First-principles data

ordered Zr₀.₅Ti₀.₅N (space group R3̄m), spin-orbit: if heavy by phonons alone in r²SCAN, at 300 K -> resistivity due to electron-phonon scattering at room temperature 19.78 micro-ohm cm, conduction-electron mean free path at room temperature calculated with r2SCAN plus any correction for spin-orbit interaction 3.7 nm
Ag₃TaSe₄ (space group P4̄3m), carriers: holes, per-atom: 0.1 by DFT-r2SCAN -> r2SCAN Tc for p-type doping of 0.1 holes per atom 0.1 K, Tc (anisotropic, r2SCAN, 0.1 holes/atom) 0.1 K, r2SCAN λep at a hole doping of 0.1 h⁺/atom 0.35, logarithmic average frequency of the Eliashberg function α²F(ω) from r2SCAN with 0.1 doped holes per atom 5.9 meV